First-principles data

[HSE06 ΔSCF on r²SCAN+rVV10 geometries] bare wurtzite ZnO(10-10) surface, surface Zn atom (bonded to 3 O, and to N of the adsorbate; level with the adsorbate-free surface's top heavy atom; one of 2 alike) beside the adsorbed product of the step Zr(NMe2)4 → Zr(NMe2)3* + NMe2*, surface coverage 0.75 nm⁻² (remark: its lab check passed, but had no case like this; its calibration, in a metal, may not carry over; the product may have lower forms): Zn 2p3/2 core ionization energy (relative to the vacuum level of the surface with no adsorbate, calibrated using one experimental peak) = 1026.73 eV